Calculated properties

SrCaGeS4 (Fdd2) by hybrid DFT (HSE06) → energy relative to the composition-weighted average of Ca₂GeS₄ and Sr₂GeS₄ in their Fddd forms -0.227 meV/atom